DFT results

Calculations on FeCoMnNi (P4mm, tetragonal) with CHGNet 0.3.0 (machine-learned potential) yield an atomic volume of 11.8 Å^3/atom.
With PBEsol, we obtain for the (11-20) surface of Al2PSb (P3m1) (4.1 Å film) a CBM depth below vacuum of 3.87 eV.
Calculations on Sb_Ge (site 2 of 3) in ordered Ge1.5Si1.5N4 (Pm, monoclinic) (1 of 6 replaced) with PBEsol yield a substitution energy of 4.31 eV.
Calculations on a 2D slab of ordered In0.5Ga0.5Se0.5Te0.5 with PBEsol yield a unit cell dimension a of 4.014 Å and a thickness excluding van der Waals radii of 5.192 Å.
Calculations on Si7C (P-43m) with PBEsol yield an atomic volume of 17.2 Å^3/atom.
Calculations on As_Si (next to 4 Pd, 2 Pt and 2 Si) in PtPdSi2 (Pmc2_1, orthorhombic) ((010) biaxial strain ε∥ = +2.4% (ordered-cell indexing), 6.25% As) with PBE yield a DOS near EF (about ±0.4 eV) of 0.298 states/eV per atom.
Calculations on B1 hafnium(IV) carbide with SevenNet-0 (machine-learned potential) yield an atomic volume of 12.6 Å^3/atom.
With HSE06@PBE, we obtain for the (0 1 0) surface plane of sinoite (disilicon dinitride oxide) (11.1-Å-thick slab) an E_vac − E_VBM of 7.54 eV.